Simulation summary

Task: estimate the r2SCAN+rVV10 result for InPbSb (space group P63mc) (-3% biaxial strain in the (0001) plane).
Answer: density of electronic states g(E) within roughly 0.2 eV on either side of the Fermi level 0.370 states/eV per atom

Task: estimate the DFT-r2SCAN result for Zr8OsRu (space group P-1) (+0.8% uniaxial strain along [001]).
Answer: density of electronic states g(E) within roughly 0.2 eV on either side of the Fermi level 1.058 states/eV per atom, energy relative to the unstrained structure 0.804 meV atom⁻¹ and uniaxial stress (+ tensile, − compressive) 1.307 GPa

Task: estimate the vdW-DF3-opt1 result for Ta4PdCu (space group P4/mmm) (remark: doubtful).
Answer: density of electronic states g(E) within roughly 0.2 eV on either side of the Fermi level 0.955 states/eV per atom

Task: estimate the vdW-DF-C09 result for niobium metal (shear strain of +3.6% between the [110] and [001] directions).
Answer: density of electronic states g(E) within roughly 0.2 eV on either side of the Fermi level 1.529 states/eV per atom and ⟨v_F⟩ 5.580 10⁵ m/s

Task: estimate the rSCAN result for tin(II) sulfide (space group Pm-3m).
Answer: density of electronic states g(E) within roughly 0.2 eV on either side of the Fermi level 0.470 states/eV per atom and ⟨v_F⟩ 5.813 10⁵ m/s

Task: estimate the DFT-PBEsol result for Sr2CaGa2As4 (space group C2/m) (-1.2% biaxial strain in the (001) plane).
Answer: density of electronic states g(E) within roughly 0.2 eV on either side of the Fermi level 0.101 states/eV per atom, energy relative to the unstrained structure 2.021 meV atom⁻¹ and mean in-plane stress σ_∥ (positive = tensile) -1.059 GPa

Q: What does DFT-PBEsol give for MnFe3S4 (space group P-42m)?
A: The density of electronic states g(E) within roughly 0.2 eV on either side of the Fermi level is 0.714 states/eV per atom, the spin polarization near the Fermi level is -24.52 % and the highest spin moment of any atom is 1.145 μB.

Task: estimate the DFT-r2SCAN result for B1 uranium monoantimonide.
Answer: density of electronic states g(E) within roughly 0.2 eV on either side of the Fermi level 0.976 states/eV per atom, ⟨v_F⟩ 1.488 10⁵ m/s, spin polarization near the Fermi level 83.90 % and highest spin moment of any atom 2.693 μB
Experimentally, it has an ordered moment of 2.82 μB (NaCl type, for U, extrapolated to 0 K, neutron diffraction).

Q: What does DFT-r2SCAN give for Ba3N (space group Cmme)?
A: The density of electronic states g(E) within roughly 0.2 eV on either side of the Fermi level is 1.028 states/eV per atom.

Q: What does optB86b-vdW give for hexagonal chromium heminitride?
A: The density of electronic states g(E) within roughly 0.2 eV on either side of the Fermi level is 1.073 states/eV per atom.

Q: What does DFT-PBEsol give for TiAu5As (space group P4/mmm)?
A: The density of electronic states g(E) within roughly 0.2 eV on either side of the Fermi level is 0.650 states/eV per atom, the spin polarization near the Fermi level is 0.15 % and the highest spin moment of any atom is 0.329 μB.

Task: estimate the DFT-r2SCAN result for Rh6IrPt (space group P4/mmm).
Answer: density of electronic states g(E) within roughly 0.2 eV on either side of the Fermi level 1.230 states/eV per atom

Task: estimate the WC result for VFeCoAg (space group Pmmm) (remark: doubtful).
Answer: density of electronic states g(E) within roughly 0.2 eV on either side of the Fermi level 0.847 states/eV per atom, ⟨v_F⟩ 1.991 10⁵ m/s, spin polarization near the Fermi level -85.35 % and highest spin moment of any atom 1.758 μB

Task: estimate the DFT-HSE06 result for In2Cu3 (space group R-3m).
Answer: density of electronic states g(E) within roughly 0.2 eV on either side of the Fermi level 0.321 states/eV per atom

Task: estimate the rev-vdW-DF2 result for Ti3SSe2Te3 (space group P3m1).
Answer: density of electronic states g(E) within roughly 0.2 eV on either side of the Fermi level 0.469 states/eV per atom

Task: estimate the DFT-r2SCAN result for monoclinic tungsten diphosphide (shear strain of +3.38% between the [010] and [100] directions).
Answer: density of electronic states g(E) within roughly 0.2 eV on either side of the Fermi level 0.269 states/eV per atom, energy relative to the unstrained structure 6.392 meV atom⁻¹ and shear stress 4.127 GPa